We ran r2SCAN+rVV10 on anion-doped polar o-HfO2 with 3.12% of the anion sites occupied by C and 3.12% of the O sites vacant as charge compensation (fully relaxed Hf32C2O60 supercell) and found that its mean Born effective charge of Hf is 5.13 e, its mean Born effective charge of O is -2.66 e and its mean Born effective charge of C is -2.10 e.